Calculated properties

Cu₂CsS₂ in I4/mmm was studied in r2SCAN, where its average volume per atom equals 21.6 Å³/atom.